At the r²SCAN+rVV10 level, Lu2SiO5 (space group P21/c) shows a formation energy per atom of -3.67 eV atom⁻¹.
According to PET-MAD-S 1.6 (machine-learned potential), ScGaAl (space group Pnma) has a bulk modulus B of 83 GPa.
At the DFT-r2SCAN level, CuRuSr₂O₆ (space group I4/m) (remark: doubtful: it relaxed to a cell whose proportions differ from the given one's by over 8%) shows a lowest q = 0 optical phonon frequency ν_opt (minus sign if imaginary) of 78.64 cm⁻¹.
According to DFT (LDA), a sheet of α-MgCl2 (space group R-3m) (2 layers) has an EA of 3.21 eV.